Simulation summary

gas-phase reaction In(vinyl)Cl2 → InCl2 + vinyl
functional: a collision-limit estimate on r2SCAN-D4//PBE0-D3(BJ)
remark: not checked against measurements
log10 of an upper bound on the high-pressure rate constant in s⁻¹ (200 °C): -10.1
log10 of an upper bound on the high-pressure rate constant in s⁻¹ (300 °C): -5.0
log10 of an upper bound on the high-pressure rate constant in s⁻¹ (400 °C): -1.4

rock-salt MgO, Mg-site Rh
functional: G₀W₀@r2SCAN + r2SCAN relaxation energies
remark: less sure for a partly filled d or f shell; the host's gap may be too narrow; a doubtful quasiparticle; not converged with the cell's size; not checked against measurements
transition level above valence band (+2/+1): 1.41 eV

CHC on Al-terminated θ-CuAl₂(001)
functional: r2SCAN+rVV10//rev-vdW-DF2
remark: the same calculation in rev-vdW-DF2 missed its lab check; the surface itself rearranges
formation energy (against CH4(g) and H2(g)): 3.63 eV

the gas-phase ion-pair formation e⁻ + (CF3)2C=CH2 → (CF3)2CCH⁺ + H⁻ + e⁻, parent molecule: hexafluoroisobutene
functional: r2SCAN-D4//ωB97X-D3(BJ)
remark: not checked against measurements
thermochemical threshold energy at 0 K: 13.59 eV

wurtzite GaN with Sr on 8.33% of the cation sites and Sn on 8.33% of the cation sites, stress-free, one quasi-random Ga40Sr4Sn4N48 cell
functional: DFT (LDA)
remark: not checked against measurements
lattice constant a: 3.242 Å
lattice constant c: 5.251 Å

clean (111) surface of copper, Cl atom (bonded to 3 Cu of the surface) of the adsorbed product of the step MoOCl4 → MoOCl3* + Cl*, θ = 1.14 nm⁻²
functional: PBEsol ΔSCF on r2SCAN+rVV10 geometries
remark: its lab check passed, but had no case like this; may be in another magnetic state; the product may have lower forms
core-level Cl 2p3/2 binding energy (from the Fermi level, calibrated to one measured line): 198.32 eV

initially bare m-HfO₂(1̄11) after substitution of 1.5 O/nm² by 2 F per O removed, 1.31 nm^2 surface supercell
functional: RPBE//r2SCAN+rVV10
shift of the vacuum level from the unmodified surface (against the potential deep in the slab): 0.12 eV

4H-SiC, H interstitial defect next to a H interstitial defect, 4H polytype, charge 0, C3v symmetry, atom: one of the defect's two H, with 1 H as neighbours
functional: DFT (r2SCAN)
single-atom (Einstein) wavenumber (stiffest axis, with all other atoms held): 3003 cm-1
single-atom (Einstein) wavenumber (middle axis, with all other atoms held): 714 cm-1
single-atom (Einstein) wavenumber (softest axis, with all other atoms held): 702 cm-1

Pd5Ga3 (Pbam), r2SCAN structure, axes c < a < b
functional: PBEsol + Boltzmann transport with a constant mean free path
remark: not checked against measurements
transverse orbital magnetoresistance Δρ/ρ (averaged over three axes, with field times mean free path at 100 T nm): 2.3 %
transverse orbital magnetoresistance Δρ/ρ (averaged over three axes, with field times mean free path at 1000 T nm): 49 %
longitudinal orbital magnetoresistance Δρ/ρ (averaged over three axes, with field times mean free path at 100 T nm): 1.4 %
longitudinal orbital magnetoresistance Δρ/ρ (averaged over three axes, with field times mean free path at 1000 T nm): 21 %

amorphous HfO₂ on an amorphous Al₂O₃ substrate, Al atom (bonded to 3 O at 1.78 to 1.83 Å and 1 Hf at 3.04 Å; 1.6 Å from the defect's centre; 0.2 Å into the amorphous HfO2 from the interface) at an O vacancy (charge 0; 1.7 Å into the amorphous HfO2 from the interface) in a stack
functional: PBEsol ΔSCF on HSE06 geometries
remark: atoms' shifts narrowly missed their lab check; one small model of the interface; the frozen core made Al's shifts 12% off in test molecules; the band offset between the layers probably has the wrong sign
core-level Al 2p binding-energy shift (relative to the mean line inside the amorphous Al2O3 without the defect): -0.69 eV
initial-state part of the Al 2p shift (relative to the mean line inside the amorphous Al2O3 without the defect): 0.18 eV
final-state (screening) part of the Al 2p shift (relative to the mean line inside the amorphous Al2O3 without the defect): -0.87 eV

amorphous mixed oxide of indium, gallium and zinc in the atomic proportions 2:3:1, O atom (bonded to 1 In and 2 Ga; 2.82 Å from the defect) at an O vacancy holding one H (charge -1; as H on metal; the missing O was bonded to 2 In, 1 Ga and 1 Zn; nearest metals In at 1.5 Å, In at 1.8 Å, In at 2.6 Å, In at 2.8 Å and Ga at 3.4 Å)
functional: DFT (r2SCAN)
remark: not checked against measurements; a learned potential made the glass; metals trap two of the electrons, and in HSE06 such forms are almost never as stable as charge +1; without the cell's charged background, about 0.2 eV higher per unit of positive charge; with the core hole its sign may differ
initial-state O 1s binding-energy shift (relative to its element's mean in the defect-free film): 0.08 eV
initial-state O 1s binding-energy shift (relative to the same atom without the defect): 0.12 eV

a-SiO₂ (4.1 OH/nm²), reaction O-H* + Ru(tmm)(CO)3 → O-Ru(CO)3(tmm·H)* (Ru(tmm)(CO)3 = tricarbonyl(trimethylenemethane)ruthenium) at a full inhibitor layer of trimethoxy(propyl)silane (bound by Si(nPr)(OMe)3 + H* → SiC5H13O2* + CH4O; 2.8 per nm²), less one molecule per cell,, simulation cell cross-section 1.45 nm²
functional: r2SCAN+rVV10
remark: an unconfirmed saddle; one patch of a glass that a learned potential made; the slab has a lower form
Bader charge of the reacting O atom at the transition state: -1.42 e
Bader charge of the reacting H atom at the transition state: 0.50 e
Bader charge of the reacting Ru atom at the transition state: 1.02 e
Bader charge of the reacting C atom at the transition state: -0.18 e

amorphous In-Ga oxide (In:Ga = 1:1), In atom (bonded to 5 O; 3.68 Å from the defect) at an O vacancy holding one H (charge -1; as H on metal; the missing O was bonded to 1 In and 2 Ga; nearest metals Ga at 1.9 Å, Ga at 2.1 Å, In at 2.2 Å, In at 3.5 Å and Ga at 3.7 Å)
functional: HSE06 on r2SCAN geometries
remark: such values missed their lab check, which had only other elements; a learned potential made the glass; metals trap two of the electrons, and in HSE06 such forms are almost never as stable as charge +1
quadrupole coupling C_Q of ¹¹⁵In: 308 MHz

bare (110) face of NiAl, S atom (bonded to 2 Ni and 2 Al of the surface) of adsorbed atomic S, θ = 1.08 nm⁻²
functional: PBEsol ΔSCF on r2SCAN+rVV10 geometries
remark: its lab check passed, but had no case like this
core-level S 2p3/2 binding energy (from the Fermi level, calibrated to one measured line): 161.63 eV

the aqueous cleavage of the Si-N bond of Si(NH2)3-NH2 (a cluster model of silicon nitride) by two HF, 3 further explicit waters, etchant at 1 mol/L, its parts already together, associative path
functional: PBE0-D3(BJ)/SMD//B3LYP-D4
remark: this method missed its lab check
Gibbs energy of the reactant complex relative to the separated reactants (25 °C): -21.9 kJ/mol
Gibbs energy of the first transition state relative to the separated reactants (Si-F forms, 25 °C): -0.2 kJ/mol
Gibbs energy of the first intermediate relative to the separated reactants (adduct, 25 °C): -51.1 kJ/mol
Gibbs energy of the second transition state relative to the separated reactants (2 H transfers, 25 °C): -50.7 kJ/mol
Gibbs energy of the second intermediate relative to the separated reactants (adduct, 25 °C): -87.9 kJ/mol
Gibbs energy of the third transition state relative to the separated reactants (Si-N breaks, 25 °C): -45.7 kJ/mol

Al (Fm-3m), Co on Al's site at the 1/2⟨110⟩ 60° dislocation, Burgers vector 1/2⟨110⟩, line along ⟨110⟩, glide plane (111), one defect per 8.5 Å of line
functional: RPBE on PBEsol geometries
remark: the same calculation in r2SCAN missed its lab check
binding energy to the dislocation (positive if they attract): 0.36 eV